1. Na2MnOF4 [Cmc2_1]: PBE+U E_form -2.6 eV atom⁻¹
2. In2Ga3AlN6 [Cm], -3% isotropic strain within the (001) plane: GFN1-xTB (tight binding) volume 14 Å³ per atom
3. NiO (nickel(II) oxide) [P4_2/mmc], under uniaxial strain of +2% in the [100] direction, other dimensions fixed: DFT-LDA lowest zone-center optical phonon frequency (negative if imaginary) 221.2 cm-1
4. GeMgO2 [P2_1/m]: r²SCAN electron effective mass m* 0.82 mₑ
5. Sr4AuInN2 [Amm2]: GGA-PBE E_form -0.7 eV atom⁻¹
6. C15 ScAl2: r²SCAN (remark: without LO-TO splitting) highest Γ-point phonon frequency 473 cm-1
7. MoAg [Cmmm], +1% isotropic strain within the (100) plane: MACE-MPA-0 (machine-learned potential) (remark: without LO-TO splitting) highest Γ-point phonon frequency 168 cm-1
8. MgTiO3 (magnesium metatitanate) [P4mm], at p = 2.5 GPa: HSE computed lowest direct bandgap 4.967 eV; vs expt.: MgTiO3 (geikielite, R-3) at ambient pressure: band gap = 3.7 eV
9. Ru4GeSi [P-6m2], at 6 GPa: GGA-PBE DOS within ~0.2 eV of EF 1.391 states/eV per atom
10. Nd2MnO4 [Fmmm]: GGA-PBEsol largest local magnetic moment (spin contribution) 3.069 Bohr magnetons
11. FePt2 [P-3m1]: rVV10 net magnetization 1.2 μB/atom
12. EuRe2SiC [Cmcm]: PBE+U E_form -0.2 eV atom⁻¹
13. LaRu2FeO6 [R3]: GGA-PBEsol E_form -1.6 eV atom⁻¹
14. Sn2Si2CGe3 [Amm2]: GGA-PBEsol E_form 0.3 eV atom⁻¹
15. ordered Mg0.25Cd0.5Zn0.25S [R3m]: HSE computed band gap 2.7 eV
16. NiPdGe2 [Pmn2_1], -4.5% isotropic strain within the (001) plane: r²SCAN lattice constant a 3.361 Å, unit cell dimension b 5.307 Å, cell parameter along the c axis 6.420 Å, theoretical density 8.999 g/cc, average nearest-neighbour interatomic distance 2.404 Å, minimum first-shell coordination distance d_min of Ni 2.423 Å